formula	symmetry	system	theory	remark	result
the reaction CH2NH2* → CH2* + NH2* on Ni/Si-terminated NiSi(111)	-	-	harmonic transition-state theory on rev-vdW-DF2	this method missed its lab check on barriers	lg(k_fwd/s⁻¹) at 200 °C 2.5; lg(k_fwd/s⁻¹) at 300 °C 4.5; lg(k_fwd/s⁻¹) at 400 °C 5.9; 300 °C reverse rate constant per site at unit coverages, log10(k/s⁻¹) -3.6
a Si dangling bond (backed by three Si) near the interface of SiO2 on Si0.75Ge0.25(001) strained to Si	-	0.8 Å into the Si0.75Ge0.25 from interface 2, total charge 0, reaction: Si• + NH3 → Si-NH2 + H	HISS + transition-state theory with a kT/h prefactor	one path at one site in one model; the bonds that change differ from those named; the released atom ends up bonded, not free; not checked against measurements	lg(kf/s⁻¹), ZPE-corrected, at 125 °C -7.7; lg(kf/s⁻¹), ZPE-corrected, at 400 °C 1.0
gaseous TiCl3(NCO)	-	name: trichloro(isocyanato)titanium	ωB97M-V//ωB97X-D3(BJ)	not checked against measurements	first vertical ionization energy 11.40 eV; adiabatic ionization potential 10.94 eV; electron affinity (vertical) 2.45 eV; adiabatic electron affinity EA_ad 3.11 eV; vertical detachment energy (VDE) of the anion 3.65 eV
reaction Al(N(CH3)2)(Cp)* → Al(Cp)* + N(CH3)2* on Al-terminated Al3Ta(110)	-	-	harmonic transition-state theory on rev-vdW-DF2	this method missed its lab check on barriers	lg(k_fwd/s⁻¹) at 200 °C 1.5; lg(k_fwd/s⁻¹) at 300 °C 3.5; lg(k_fwd/s⁻¹) at 400 °C 5.0; 300 °C reverse rate constant per site at unit coverages, log10(k/s⁻¹) 6.8
pristine W(110)	-	reaction SiH3(NiPr2) → SiH2(NiPr2)* + H* (SiH3(NiPr2) = (diisopropylamino)silane) at a full inhibitor layer of (dimethylamino)trimethylsilane (bound by SiMe3(NMe2) → SiC5H14N* + ½ H2; 2.0 per nm²), 1.48 nm² cell, gas at 10 Pa	transition-state theory on rev-vdW-DF2//r²SCAN+rVV10	not checked against measurements; an unconfirmed saddle; other bonds change too; the inhibitors move aside, over an unknown barrier; with estimated vibrations	log10(r_net / s⁻¹) per site at 150 °C, competing reactions neglected 4.3; log10(r_net / s⁻¹) per site at 250 °C, competing reactions neglected 4.3; log10(r_net / s⁻¹) per site at 350 °C, competing reactions neglected 4.3
the gas-phase protolysis TaF5 + HN(CH3)2 → Ta(N(CH3)2)F4 + HF	-	-	ωB97M-V//ωB97X-D3(BJ)	-	Eckart tunneling correction factor for the highest transition state at 100 °C 1; Eckart tunneling correction factor for the highest transition state at 200 °C 1; Eckart tunneling correction factor for the highest transition state at 300 °C 1; Eckart tunneling correction factor for the highest transition state at 400 °C 1
wurtzite zinc monoxide	-	vacancy–H complex (Va_Zn–Hᵢ), charge 0, spin 1/2, about C1 symmetry, nucleus: H with 1 O at 0.98 Å, part of the defect, 2.83 Å from the atom with the most spin	DFT-HSE06	-	eigenvalue of A(¹H) closest to zero -3.00 MHz; ¹H A-tensor principal component of second-largest magnitude -3.27 MHz; strongest principal component of the ¹H hyperfine interaction 6.54 MHz
interstitial Al in amorphous TiSi₂O₆	-	charge +3, mean over cells' lowest sites	DFT-r2SCAN	a learned potential made the glass	net atomic charge of Al from Bader analysis 2.61 e; total magnetisation 0 μ_B
gas-phase dissociative ionization e⁻ + Hf(OMe)4(NHMe2) → Hf(OMe)4 + HNMe2⁺ + 2 e⁻	-	-	PBE0-D3(BJ)//ωB97X-D3(BJ)	not checked against measurements	thermochemical reaction threshold ΔE(0 K) 8.75 eV
amorphous InGaZnO4	-	In atom (bonded to 5 O; 2.93 Å from the defect) at interstitial H (charge -1; as a hydroxyl; nearest metals Ga at 2.4 Å, In at 2.5 Å, In at 2.7 Å, In at 2.9 Å and In at 3.1 Å)	DFT-r2SCAN	not checked against measurements; a learned potential made the glass; metals trap two of the electrons, and in HSE06 such forms are almost never as stable as charge +1; includes a lasting rearrangement of the glass; without the cell's charged background, about 0.2 eV higher per unit of positive charge; with the core hole its sign may differ	initial-state In 1s core-level binding energy shift relative to the In average in the defect-free film -0.20 eV; change in the atom's initial-state In 1s binding energy on introducing the defect -0.05 eV
fluorine interstitial in the subsurface region of θ-CuAl₂(001) (Al-terminated)	-	the most weakly bound atom of an adsorbed layer of 9.6 F atoms/nm² (7 per cell), with the others left on the surface, most stable site up to 2.15 Å deep	RPBE on rescaled rev-vdW-DF2 geometries	the same calculation in rev-vdW-DF2 missed its lab check on pure metals; the layer reconstructs the surface, and other reconstructions may be lower; a whole plane shifted sideways, so it may depend on the slab's size; metastable, as a structure with a displaced host atom lies lower	energy with respect to surface-adsorbed F 1.15 eV
alpha-quartz silicon(IV) oxide	P3₂21, #154	P substituting for O (P_O), charge +1, spin 1, about C1 symmetry, nucleus: O with 2 Si at 1.62 to 1.63 Å, 2.87 Å from the atom with the most spin	DD-PBE0 on HSE06 geometries	the ground state is unsure	isotropic hyperfine interaction with the oxygen-17 nucleus -17.4 MHz; axial component of the ¹⁷O hyperfine tensor, (A∥ − A_iso)/2 -3.70 MHz; ¹⁷O quadrupolar coupling constant CQ -5.05 MHz; atomic spin population (Voronoi partitioning) 0.055 electrons
Se on Zr's site in free-standing monolayer 1T-ZrSe2	-	-	r²SCAN+rVV10	depends on the cell's size; not checked against measurements	formation energy when neutral (from solid Se and hcp Zr) 5.53 eV; ΔEf, neutral charge state, Zr-rich conditions 7.77 eV; ΔEf, neutral charge state, Se-rich conditions 1.05 eV
gas-phase reaction Ru(CO)4(OH2) → Ru(CO)4 + H2O	-	-	a collision-limit estimate on PBE0-D3(BJ)	not checked against measurements; at the collision or kT/h limit	maximum possible log10 k∞ at 200 °C, k∞ in s⁻¹ 13.0; maximum possible log10 k∞ at 300 °C, k∞ in s⁻¹ 13.1
pristine Mo(110)	-	bis(ethylcyclopentadienyl)ruthenium adsorbed on a full inhibitor layer of aniline (bound by aniline → C6H6N* + ½ H2; 2.6 per nm²), 1.54 nm² cell	r²SCAN+rVV10	not checked against measurements	molecular ΔE_ads (negative for binding) -0.81 eV
hydroxylated α-Al2O3(0001), with 15.3 bridging OH per nm²	-	surface O atom (bonded to 2 Al, and to Mg of the adsorbate; level with the adsorbate-free surface's top heavy atom) beside the adsorbed product of the step O-H* + MgCp2 → O-Mg(C5H5)* + CpH, coverage 0.73 per nm²	HSE06 ΔSCF on r²SCAN+rVV10 geometries	its lab check passed, but had no case like this; the product may have lower forms	O 1s XPS peak position on a binding-energy scale zeroed at the adsorbate-free surface's vacuum level and calibrated with one measured line 532.94 eV; O 1s relative binding energy (substrate line set to zero) -1.21 eV
TiCl4 adsorbed on fluorinated anatase TiO2(101), with 5.2 terminal F and 5.2 bridging F per nm²	-	coverage 0.86 per nm², intact	r²SCAN+rVV10	-	net Bader charge of the adsorbate 0.04 e; vacuum-level change caused by the adsorbate -0.07 eV
gas-phase dissociative electron attachment e⁻ + EtNH2 → CH2NH2 + CH3⁻	-	parent molecule: ethylamine	PBE0-D3(BJ)//ωB97X-D3(BJ)	not checked against measurements	thermochemical reaction threshold ΔE(0 K) 3.44 eV
P solute atom in the Σ7 (321)/[1̄11] symmetric tilt GB in face-centred cubic Ir	-	substituting for Ir 0.5 Å from the boundary plane, one solute atom per 0.83 nm²	DFT-r2SCAN	this method missed its lab check	E_seg vs. substitutional solute in bulk Ir (E_seg < 0: segregation favored) -1.94 eV
the aqueous cleavage of the Si-H bond of Si(SiH3)(CH3)(OH)-H (a cluster model of silicon with carbon) by HF	-	3 further explicit waters, etchant at 1 mol/L, associative path	r²SCAN-D4/SMD//B3LYP-D4	this method missed its lab check	ΔG of the reactant complex vs. separated reactants (25 °C) 18.0 kJ/mol; ΔG(INT) vs. separated reactants (adduct, 25 °C) 63.0 kJ/mol; Gibbs energy change from the separated reactants to transition state 2 (Si–H bond scission accompanied by hydrogen transfer) at 25 °C 54.0 kJ/mol; ΔG of the product complex vs. separated reactants (25 °C) -82.5 kJ/mol
gas-phase reaction BiCl3 + H2O → BiCl2(OH) + HCl	-	-	transition-state theory on ωB97M(2)//PBE0-D3(BJ)	not checked against measurements; the saddle lies below the separated products; the barrier from the reactants' complex may be much higher	log10(k_obs/s⁻¹) under pseudo-first-order conditions, 100 Pa co-reactant, 200 °C -1.3; log10(k_obs/s⁻¹) under pseudo-first-order conditions, 100 Pa co-reactant, 300 °C -0.6; log10(k_obs/s⁻¹) under pseudo-first-order conditions, 100 Pa co-reactant, 400 °C 0.0
amorphous In-Ga-Zn oxide (In:Ga:Zn = 2:1:2)	-	O atom (bonded to 3 In and 1 Zn at 1.97 to 2.35 Å), defect-free, quenched sample 3	LAK on r²SCAN geometries	such values missed their lab check; a learned potential made the glass	¹⁷O quadrupolar coupling constant C_Q 2.63 MHz
gas-phase reaction Zr(iBu)Cl3 → ZrHCl3 + Me2C=CH2	-	-	ωB97M(2)//PBE0-D3(BJ)	not checked against measurements	enthalpy change of the reaction at 298 K 128.9 kJ/mol
Co at the (11-23)[1-100] symmetric tilt grain boundary in hcp Ru	-	one solute atom per 0.83 nm²	DFT-r2SCAN	not checked against measurements; the host has moments that may be an artifact	free surface segregation energy E_seg (bulk Ru substitutional reference, most stable site on either fracture surface, exothermic negative) -0.93 eV
gaseous BMe2(PH3)⁻	-	singlet, anion of: dimethyl(phosphine)boron	ωB97X-D3(BJ)	-	zero point energy (ZPE) 2.741 eV
an adlayer of acac on Al/Ni-terminated NiAl(110)	-	0.94 nm² cell, acac: acetylacetonate	optB88-vdW//rev-vdW-DF2	not checked against measurements	Ē_f per adsorbate (θ = 1.1 nm⁻², zero of energy: CH₄(g), H₂O(g), H₂(g)) 3.70 eV; Ē_f per adsorbate (θ = 2.1 nm⁻², zero of energy: CH₄(g), H₂O(g), H₂(g)) 3.60 eV; Ē_f per adsorbate (θ = 3.2 nm⁻², zero of energy: CH₄(g), H₂O(g), H₂(g)) 3.76 eV; Ē_f per adsorbate (θ = 4.3 nm⁻², zero of energy: CH₄(g), H₂O(g), H₂(g)) 4.16 eV
periclase (magnesium monoxide)	-	Nb substituting for Mg (Nb_Mg), in its lowest form at each charge	DFT-HSE06	not checked against measurements	linear strain dependence of the formation energy under in-plane biaxial tension on (001), defect charge +3, Fermi level pinned at the valence band edge -166 meV/%; strain coefficient of the formation energy for uniaxial stress along [110], tension positive, charge state q = +3, EF = VBM -79 meV/%
polar orthorhombic (Pca21) ZrO2 with Ni on 3.12% of the cation sites and compensating vacancies on 1.56% of the O sites	-	stress-free, one quasi-random Zr31NiO63 cell	DFT-HSE06	not checked against measurements	cell length a 5.266 Å; cell length b 5.055 Å; c-axis lattice constant 5.094 Å
gas-phase negative ion formation via e⁻ + IrFCl → IrF + Cl⁻	-	-	r²SCAN-D4//ωB97X-D3(BJ)	not checked against measurements; includes a large, rough spin-orbit shift	thermochemical reaction threshold ΔE(0 K) 0.70 eV
gaseous Ga(OEt)2⁺	-	singlet, cation of: diethoxogallium	ωB97X-D3(BJ)	-	zero point energy (ZPE) 3.841 eV
reaction Sc(Me-amd)* → Sc(CH3NC(CH3)NCH2)* + H* on Al/Sc-terminated Al3Sc(111)	-	Me-amd: N,N'-dimethylacetamidinate	harmonic transition-state theory on rev-vdW-DF2	this method missed its lab check on barriers	lg(k_fwd/s⁻¹) at 200 °C 3.4; lg(k_fwd/s⁻¹) at 300 °C 4.9; lg(k_fwd/s⁻¹) at 400 °C 6.0; 300 °C reverse rate constant per site at unit coverages, log10(k/s⁻¹) 5.5
Si₃H₈ adsorbed on Cl-precovered (9.2 nm⁻²) Si-terminated TaSi₂(101̄2)	-	1.53 nm² cell	optB88-vdW//rev-vdW-DF2	may include a further rebuilding of the surface; the layer is metastable; a rough estimate, and no saddle; the path's top lies elsewhere	penetration barrier through the adlayer, relative to the gas-phase molecule 1.64 eV